Calculated properties

optB88-vdW gives WMoSSe3 [Cm] ((100) plane strained biaxially by -2.4%) (remark: doubtful) a hole effective mass m_h* harmonically averaged over directions of 0.990 mₑ.